hydroxylated (-111) surface of monoclinic ZrO2 with 4.5 bridging OH groups per nm², surface Zr atom (bonded to 6 O, and to C of the adsorbate; 1.2 Å below the adsorbate-free surface's top heavy atom) beside intact adsorbed MgCp2, coverage 0.75 × 10¹⁴ cm⁻² / PBEsol ΔSCF on r2SCAN+rVV10 geometries (remark: its lab check passed, but had no case like this; partly dissociated, with a bond stretched by over 18%; its calibration, in a metal, may not carry over; a bond of the surface opens; less sure, as electrons probably drifted into a level that the hole pulls down; less sure for a transition metal in a compound) / core-level Zr 3d5/2 binding energy (from the vacuum level of the adsorbate-free surface, calibrated to one measured line) 185.89 eV